Calculated properties

SiO2(101) (α-cristobalite, 4.9 single silanols/nm²), band of the bend of OH bonded to Si (one mode per cell) at the reacting site after the step O-H* + Hf(NEtMe)4 → O-Hf(NEtMe)3* + HNEtMe, 1.6 nm² supercell | r²SCAN+rVV10 (remark: not checked against measurements; the product may have lower forms) | infrared intensity (per cell, field normal to the surface): 29 km/mol
bare Si(001)-2×1, band of the antisymmetric Sn-H stretch of SnH3 bonded to Si (one mode per cell) at the reacting site after the step SnH4(g) → SnH3* + H* (at the two atoms of one dimer (bare Si and bare Si)), 2.4 nm² supercell | r²SCAN+rVV10 (remark: not checked against measurements; this method's intensities are noisy on Si and Ge, and weak ones by twofold or more; the product may have lower forms) | infrared intensity (per cell, field normal to the surface): 8.1 km/mol